DFT results

## gas-phase reaction Mo(NtBu)2(NMe2)2 + H2O → Mo(NtBu)2(NMe2)(OH) + HNMe2
ωB97M(2)//PBE0-D3(BJ) results
remark: not checked against measurements
enthalpy of reaction at 298 K: -13.4 kJ/mol

## an adlayer of CH3C on Al/Rh-terminated RhAl(110), 1.01 nm² cell
r2SCAN+rVV10//rev-vdW-DF2 results
remark: not checked against measurements
integral formation energy per adsorbate at 7.9 nm⁻², CH4(g)/H2(g) references: 2.76 eV
integral formation energy per adsorbate at 8.9 nm⁻², CH4(g)/H2(g) references: 2.88 eV
integral formation energy per adsorbate at 9.9 nm⁻², CH4(g)/H2(g) references: 2.96 eV

## the Σ7 (21-30)[0001] symmetric tilt grain boundary in AlB2-type TiB2
r2SCAN results
site-to-nucleus distance of the largest interstitial site: 1.76 Å

## the gas-phase dissociative electron attachment e⁻ + GaMe2(acac) → GaMe2 + acac⁻, acac: acetylacetonato
PBE0-D3(BJ)//ωB97X-D3(BJ) results
remark: not checked against measurements
reaction threshold energy from thermochemistry at 0 K: 1.89 eV